Calculated properties

In4S2Se3Te (Pm), sheet, 1L
functional: r²SCAN+D4
ΔEf: -0.6 eV per atom

B2 RuTi
functional: PBEsol+DMFT
largest screened d-shell local moment in the paramagnetic phase: 0.059 μB
largest instantaneous d-shell magnetic moment: 1.555 μB

GaIn4Mg5 (P4/mmm), cadmium-for-indium substitution (Cd_In) (site 2 of 2), substitution level 1/16
functional: LDA
density of states N(E) averaged over approximately EF ± 0.4 eV: 0.374 states/eV per atom

AlBa2Te4 (P21/m), neutral tellurium-site vacancy (V_Te) (site 3 of 3), 28-atom supercell
functional: r2SCAN
mean radial displacement of the defect's first coordination shell (positive outward): 1.013 Å
maximum atomic displacement in the host lattice: 1.020 Å

Pb6MgS7 (C2/m)
functional: HSE06
shortest nearest-neighbor distance: 2.623 Å

SnBi12O20 (I23)
functional: PBEsol
arithmetic mean of the Voigt and Reuss shear moduli: 33.89 GPa
Hill Young's modulus EH: 85.06 GPa
c11: 122.5 GPa
c12: 25.57 GPa

AlGa3Ni3Pd (R3), neutral gallium-on-palladium antisite defect (Ga_Pd), pure-element reservoirs, 32-atom supercell
functional: HSE06
remark: doubtful: it includes the strain energy of another functional's geometry
ΔEf: 1.5 eV

Sn2CaSrO6 (Pmn21), nitrogen-for-oxygen substitution (N_O) (site 4 of 4), substitution level 1/24
functional: r2SCAN
a: 7.990 Å
cell parameter along the b axis: 5.740 Å
unit-cell edge length c: 5.631 Å
mean distance between the dopant and its 2 nearest neighbours: 2.098 Å
relative change in mean atomic volume: 0.565 %